DFT results

cubic zinc telluride (under biaxial strain of +1% in the (111) plane) was studied in DFT-PBE, where its lowest zone-center optical phonon frequency (negative if imaginary) equals 162.5 1/cm.
Within optB88-vdW, Cd2SeTe [P-4m2] (+2% biaxial strain in the (001) plane) is found to have a lowest zone-center optical phonon frequency (negative if imaginary) of 30.89 1/cm.
Sn (tin) [P6₃/mmc] was studied in DFT (LDA), where its lowest zone-center optical phonon frequency (negative if imaginary) equals 27.44 1/cm.
LaBiTi2O6 [P4/mmm] was studied in PET-OMat-S (machine-learned potential), where its lowest zone-center optical phonon frequency (negative if imaginary) equals 44.99 1/cm.
Within SevenNet-l3i5 (machine-learned potential), Ga₃P₂As [P3m1] (keeping the In₃P₂As lattice) is found to have a lowest zone-center optical phonon frequency (negative if imaginary) of 70.17 1/cm.
hexagonal close-packed ruthenium (4 GPa) was studied in DFT-PBEsol, where its lowest zone-center optical phonon frequency (negative if imaginary) equals 199.5 1/cm.
TiNbSi4 [I4/mmm] was studied in MACE-MPA-0 (machine-learned potential), where its lowest zone-center optical phonon frequency (negative if imaginary) equals -125.5 1/cm.
Within DFT-r2SCAN, tetragonal perovskite barium titanate (+2% uniaxial deformation along [100]) is found to have a lowest zone-center optical phonon frequency (negative if imaginary) of -230.8 1/cm.